Calculated properties

free-standing Hf0.5Zr0.5O2 slab (parent phase: monoclinic P21/c, orientation: (010), cation layers: 6), ordering: alternating Hf/Zr planes, surface substitution: O → NH, 2 per face per cell, cell area: 27 Å² / HSE06 on r²SCAN+rVV10 geometries (remark: not checked against measurements) / E_surf (mean of both faces, relative to the crystal and free NH3 and H2O at 0 K) 2.56 J m-2 / energy with respect to the bulk monoclinic (P21/c) phase and isolated NH3 and H2O molecules at 0 K 706.3 meV per cation / E(products) − E(reactants) per O replaced by NH when the bare slab reacts with NH3 and liberates H2O 0.996 eV
free-standing HfO2 slab (parent phase: monoclinic P21/c, orientation: (010), cation layers: 6), 26 Å² surface cell, each side modified by 1 × (−3 O, +2 N) / r²SCAN+rVV10 (remark: not checked against measurements) / E_surf (mean of both faces, relative to the crystal and free NH3 and H2O at 0 K) 5.62 J m-2 / energy with respect to the bulk monoclinic (P21/c) phase and isolated NH3 and H2O molecules at 0 K 1541.8 meV per cation / reaction energy per 3 O replaced by 2 N in the bare film, consuming NH3 and releasing H2O (negative if favorable) 6.297 eV / magnitude of the vacuum-level step across the film 0.00 eV / ionisation energy change ΔIE from the bare film (bulk band-edge reference, two-face average) 0.00 eV
a free-standing (010) film of 4 cation layers cut from polar orthorhombic (Pca21) ZrO2, polar axis c, in-plane lattice relaxed, with areas as cut, bare / r²SCAN+rVV10 (remark: not checked against measurements) / E_surf (mean of both faces) 2.04 J m-2 / energy measured from that of the bulk P21/c monoclinic structure 890.2 meV per cation / energy of the parent bulk crystal relative to the bulk monoclinic (P21/c) phase 34.8 meV per cation / magnitude of the vacuum-level step across the film 0.00 eV